Calculated properties

Crystal; Space group; Case; Functional; Remark; Electron affinity χ [eV]; expt.
ScGaAl2N4; P4mm; (110) surface, 10.7 Å film; DFT (LDA); -; 3.5; -
trigonal CaMg₂Bi₂ (0001) surface; P3̄m1; 15.2 Å thick layer; PW91; -; 2.9; -
MoO₃-II; P2₁/m; freestanding sheet, 2 ML; DFT (LDA); -; 7.2; MoO3 (Pnma): electron affinity 6.4 eV
ordered GaTe₀.₅Se₀.₅; -; freestanding sheet; revPBE; -; 3.7; -
tetragonal YZnAsO (100) surface; P4/nmm; 7.9 Å thick layer; DFT (PBE); -; 2.7; -
GeO2; -; (0001) film, about 10 Å thick; hybrid DFT (HSE06); -; 4.5; -
2H-SiC (101̄0) surface; P6₃mc; H-terminated 10.7 Å slab; HSE06@PBE; -; 1.8; -
cubic Ca₂OsH₆ (111) surface; Fm3̄m; 4.1 Å thick layer; DFT (PBE); -; 1.2; -
trigonal InGaNAs (112̄0) surface; P3m1; 7.4 Å thick layer; DFT (PBE); -; 4.4; -
2H-WSSe; P63mc; sheet, 3 layers; r2SCAN+D3(BJ); doubtful; 3.4; -
trigonal MoSeTe; P3̄m1; freestanding sheet, 2 ML; r2SCAN+D3(BJ); -; 4.4; -
alpha-PbF2; Pnma; (001) surface, 11.5 Å film; HSE06@PBE; -; 1.7; -